Computed values

formula, symmetry, method, m* of holes parallel to the (001) plane [m0], c-axis hole effective mass [m0]
Li₃Y₃HfS₈, "R3̄m, rhombohedral", r²SCAN, 2.4, 0.51
KPbTbBr6, P-31c, r2SCAN+rVV10, 5.7, 6.8